Calculated properties

Task: estimate the optB88-vdW//rev-vdW-DF2 result for the reaction Mo(N(CH3)2)4* → Mo(CH3NCH2)(N(CH3)2)3* + H* on Si-terminated tetragonal MoSi2(112) precovered with 6.1 Cl per nm² (1.65 nm² cell) (remark: the same calculation in rev-vdW-DF2 missed its lab check on clean surfaces' barriers; the surface itself rearranges; includes a transfer of charge that depends on the cell, and is probably overstated; the layer rearranges into a higher form than its reference, and a lower one may exist; the search may have missed a lower arrangement of the layer; may include a further rebuilding of the surface).
Answer: activation barrier relative to the adsorbed reactant 1.34 eV

Q: What does RPBE//rev-vdW-DF2 give for the reaction Si3H8* → SiH3SiH2* + SiH3* on Si-terminated Mo3Si(110) precovered with 3.7 N(CH3)2 per nm² (A = 1.35 nm²) (remark: the layer rearranges into a higher form than its reference, and a lower one may exist; an adsorbate has partly split; the search may have missed a lower arrangement of the layer)?
A: The activation barrier relative to the adsorbed reactant is 0.38 eV and the reverse Ea relative to isolated adsorbed products is 0.77 eV.

Task: estimate the r²SCAN+rVV10//rev-vdW-DF2 result for the reaction Rh(C2H4)2(acac)* → Rh(C2H4)(acac)* + C2H4* on Rh(111) precovered with 10.2 O per nm² (1.57 nm² cell, acac: acetylacetonate) (remark: the same calculation in rev-vdW-DF2 missed its lab check on clean surfaces' barriers; the energy of spin polarization is rev-vdW-DF2's; includes a transfer of charge that depends on the cell, and is probably overstated; the slab's lower magnetic state isn't used).
Answer: activation barrier relative to the adsorbed reactant 1.16 eV

Q: What does rev-vdW-DF2 give for CH3OH* → CH2OH* + H* on Ru(0001) precovered with 2.9 tmm nm⁻² (1.02 nm² cell, tmm: trimethylenemethane) (remark: this method missed its lab check on clean surfaces' barriers)?
A: The activation barrier relative to the adsorbed reactant is 0.80 eV, the reverse Ea relative to isolated adsorbed products is 0.60 eV and the ETS relative to the gas-phase reactant is 0.54 eV.

Task: estimate the RPBE//rev-vdW-DF2 result for the step Cu(acac)2* → Cu(acac)* + acac* on the (001) face of θ-CuAl2 with Al termination, precovered by 1.6 CH3CH(CH2)CH3 adsorbates per nm² (1.83 nm² cell, acac: acetylacetonate) (remark: the surface itself rearranges; a bond is so stretched that an adsorbate may be little more than its pieces; the layer rearranges into a lower form than its reference; an adsorbed state may be short-lived; it may split as it lands; counts from the reactant's rearranged layer).
Answer: activation barrier relative to the adsorbed reactant 0.05 eV

Task: estimate the rev-vdW-DF2 result for the reaction Ni(cyclo[CCHCHCHCH])(CH2CHCH2)* → Ni(CH2CHCH2)* + cyclo[CCHCHCHCH]* on Al-terminated NiAl(100) (remark: this method missed its lab check; an adsorbate's ring lies on the surface, and has nearly left its metal; the saddle has no imaginary mode on a rigid slab; close to its periodic image, so may depend on the cell's size).
Answer: activation barrier relative to the adsorbed reactant 0.58 eV

Q: What does optB88-vdW//rev-vdW-DF2 give for the reaction (Cp)* → cyclo[CCHCHCHCH]* + H* on Al-terminated RuAl(100) precovered with 3.7 I per nm² (A = 1.07 nm²) (remark: the same calculation in rev-vdW-DF2 missed its lab check on clean surfaces' barriers)?
A: The activation barrier relative to the adsorbed reactant is 2.13 eV, the reverse Ea relative to isolated adsorbed products is 1.52 eV and the ΔΔE_TS (covered − clean, each vs. gas phase) is 0.56 eV.

Q: What does RPBE//rev-vdW-DF2 give for the elementary step SiH2I2* → SiH2I* + I* on the Si termination of TaSi2(10-12) at 7.9 nm⁻² Br precoverage (A = 1.53 nm²) (remark: the surface itself rearranges; an adsorbed state may be short-lived; it may split as it lands; the layer has a lower arrangement that the search missed; the layer rearranges into a higher form than its reference, and a lower one may exist; may include a further rebuilding of the surface; only an estimate, as no saddle converged; the reactant is unbound in this method, so this means little)?
A: The activation barrier relative to the adsorbed reactant is 3.77 eV.

Q: What does rev-vdW-DF2 give for the reaction BH3* → BH2* + H* on Mo(110) precovered with 2.3 (Cp) per nm² (1.75 nm² cell) (remark: this method missed its lab check on clean surfaces' barriers; the barrier may be too high, as the path starts above the reactants' lowest state)?
A: The activation barrier relative to the adsorbed reactant is 0.53 eV and the reverse Ea relative to isolated adsorbed products is 0.59 eV.

Q: What does r²SCAN+rVV10//rev-vdW-DF2 give for the reaction Ni(iPr-amd)2* → Ni(iPr-amd)* + iPr-amd* on Ni/Si-terminated NiSi(111) precovered with 1.3 N(CH3)2 per nm² (1.54 nm² cell, iPr-amd: N,N'-diisopropylacetamidinate) (remark: the same calculation in rev-vdW-DF2 missed its lab check on clean surfaces' barriers; the layer rearranges into a higher form than its reference, and a lower one may exist; the surface itself rearranges; DFT didn't follow the whole path)?
A: The activation barrier relative to the adsorbed reactant is 0.66 eV.

Q: What does optB88-vdW//rev-vdW-DF2 give for the dissociation of adsorbed N2H4 to adsorbed NH2NH and H on Ir(111) with 3.1 preadsorbed acetylacetonate ligands per nm² (1.61 nm² cell, acac: acetylacetonate) (remark: the same calculation in rev-vdW-DF2 missed its lab check on clean surfaces' barriers; the layer rearranges into a higher form than its reference, and a lower one may exist; the layer has a lower arrangement that the search missed; the barrier may be too high, as the path starts above the reactants' lowest state; the search may have missed a lower arrangement of the layer)?
A: The activation barrier relative to the adsorbed reactant is 1.02 eV.

Q: What does RPBE//rev-vdW-DF2 give for the reaction Co(iPr-dad)2* → Co(iPr-dad)* + iPr-dad* on Co/Si-terminated CoSi2(110) (iPr-dad: 1,4-diisopropyl-1,4-diazabutadiene) (remark: the reactant is unbound in this method, so this means little)?
A: The activation barrier relative to the adsorbed reactant is 1.53 eV.

Q: What does optB88-vdW//rev-vdW-DF2 give for the reaction SiN(CH2CH(CH3)(O))(CH3)2* → dmap* + Si* on Ni(111) (dmap: 1-dimethylamino-2-propoxide) (remark: the same calculation in rev-vdW-DF2 missed its lab check)?
A: The activation barrier relative to the adsorbed reactant is 0.24 eV.

Q: What does rev-vdW-DF2 give for the elementary step Si3H8* → SiH3SiHSiH3* + H* on NbSi2(10-12) (Si termination) with CH3 pre-adsorbed at 7.8 per nm² (A = 1.53 nm²) (remark: this method missed its lab check on clean surfaces' barriers; the surface itself rearranges; it may split as it lands; the barrier may be too high, as the path starts above the reactants' lowest state; the layer rearranges into a higher form than its reference, and a lower one may exist; may include a further rebuilding of the surface)?
A: The activation barrier relative to the adsorbed reactant is 1.44 eV.

Q: What does rev-vdW-DF2 give for SiFCH3(a) → SiCH3(a) + F(a) on the Si-terminated (110) face of Mo5Si3 (remark: this method missed its lab check)?
A: The activation barrier relative to the adsorbed reactant is 0.76 eV.

Task: estimate the RPBE//rev-vdW-DF2 result for acetylacetonate release AlH2(acac)* → AlH2* + acac* on platinum (111) (acac: acetylacetonate) (remark: the path may rise further; only an estimate, as no saddle converged; further bonds break past the saddle; the reactant is unbound in this method, so this means little).
Answer: activation barrier relative to the adsorbed reactant 0.17 eV

Q: What does RPBE//rev-vdW-DF2 give for the dissociation of adsorbed WOF4 into adsorbed WOF3 and F on O-covered, Si-terminated tetragonal WSi2(112) (12.1 O nm⁻²) (A = 1.24 nm²) (remark: the surface itself rearranges; an adsorbed state may be short-lived; it may split as it lands; the barrier may be too high, as the path starts above the reactants' lowest state; the layer rearranges into a higher form than its reference, and a lower one may exist; may include a further rebuilding of the surface; DFT didn't follow the whole path; an earlier saddle may be higher; the reactant is unbound in this method, so this means little)?
A: The activation barrier relative to the adsorbed reactant is 0.89 eV.

Q: What does rev-vdW-DF2 give for the reaction HfCp2(NH)Cl* → HfCp2NCl* + H* on Hf/N-terminated HfN(100) (remark: this method missed its lab check; the barrier may be too low, as DFT didn't follow the whole path; the barrier may be far too high, as the path may not begin at the reactant's lowest pose)?
A: The activation barrier relative to the adsorbed reactant is 1.56 eV.

Task: estimate the r²SCAN+rVV10//rev-vdW-DF2 result for the reaction Si3H8* → SiH3SiH2* + SiH3* on Si-terminated IrSi(011) (axes b < a < c) precovered with 4.4 PF3 per nm² (1.57 nm² cell) (remark: the same calculation in rev-vdW-DF2 missed its lab check on clean surfaces' barriers; further bonds break past the saddle).
Answer: activation barrier relative to the adsorbed reactant 1.52 eV and ETS relative to the gas-phase reactant 1.09 eV

Q: What does r²SCAN+rVV10//rev-vdW-DF2 give for CHCHCHCHCH* → CHCHCHCH* + CH* on Al-terminated Ni2Al3(10-11) (remark: the same calculation in rev-vdW-DF2 missed its lab check)?
A: The activation barrier relative to the adsorbed reactant is 0.88 eV.

Task: estimate the rev-vdW-DF2 result for the elementary step AlI3* → AlI2* + I* on the Al termination of Al3Ti(110) at 8.6 nm⁻² Br precoverage (A = 1.4 nm²) (remark: this method missed its lab check on clean surfaces' barriers; the surface itself rearranges; the layer rearranges into a lower form than its reference; an adsorbed state may be short-lived; it may split as it lands; the layer has a lower arrangement that the search missed; counts from the reactant's rearranged layer; the top may be too high, as its layer is in a higher form than the reactant's; may include a further rebuilding of the surface).
Answer: activation barrier relative to the adsorbed reactant 1.59 eV

Q: What does r²SCAN+rVV10//rev-vdW-DF2 give for the elementary step SiH2F2* → SiH2F* + F* at the Si/Ti-terminated (0001) surface of Ti5Si3 (remark: the same calculation in rev-vdW-DF2 missed its lab check; run without spin, with rev-vdW-DF2's change with spin added; the program warned about an electronic state; the barrier may be too low, as DFT didn't follow the whole path)?
A: The activation barrier relative to the adsorbed reactant is 0.36 eV and the ETS relative to the gas-phase reactant is -2.20 eV.

Q: What does optB88-vdW//rev-vdW-DF2 give for the decomposition of SiH3CH3* to SiH2CH3* + H* over Co/Si-terminated CoSi(100) in the presence of coadsorbed CO (3.4 nm⁻²) (A = 1.17 nm²) (remark: the same calculation in rev-vdW-DF2 missed its lab check on clean surfaces' barriers)?
A: The activation barrier relative to the adsorbed reactant is 0.24 eV, the reverse Ea relative to isolated adsorbed products is 0.35 eV and the ETS relative to the gas-phase reactant is -1.09 eV.

Q: What does optB88-vdW//rev-vdW-DF2 give for the reaction Ta((CH3)3CN)(N(CH3)2)3(NH3)* → Ta((CH3)3CN)(N(CH3)2)2(NH3)* + N(CH3)2* on N-terminated ε-TaN(10-11) (remark: the same calculation in rev-vdW-DF2 missed its lab check; a pose with a barely broken bond is lower)?
A: The activation barrier relative to the adsorbed reactant is 0.00 eV.

Q: What does r²SCAN+rVV10//rev-vdW-DF2 give for SiHCl3* scission to SiHCl2* + Cl* over Ni-terminated δ-phase Ni2Si (100) (lattice axes b < a < c) carrying 5.7 preadsorbed CO per nm² (A = 1.05 nm²) (remark: the same calculation in rev-vdW-DF2 missed its lab check on clean surfaces' barriers; the layer rearranges into a higher form than its reference, and a lower one may exist; it may split as it lands; the saddle has no imaginary mode on a rigid slab; the barrier may be too low, as DFT didn't follow the whole path)?
A: The activation barrier relative to the adsorbed reactant is 0.47 eV.

Task: estimate the rev-vdW-DF2 result for the reaction Sc(Me-amd)Cp2* → ScCp2* + Me-amd* on Al/Sc-terminated Al3Sc(111) precovered with 2.0 Me-amd per nm² (2.03 nm² cell, Me-amd: N,N'-dimethylacetamidinate) (remark: this method missed its lab check on clean surfaces' barriers).
Answer: activation barrier relative to the adsorbed reactant 2.55 eV and ETS relative to the gas-phase reactant 1.71 eV

Task: estimate the RPBE//rev-vdW-DF2 result for the elementary step SiH3CH3* → SiH2CH3* + H* on NiSi2(111) (Si termination) with CH3 pre-adsorbed at 5.2 per nm² (A = 1.15 nm²) (remark: the reactant is unbound in this method, so this means little).
Answer: activation barrier relative to the adsorbed reactant 1.22 eV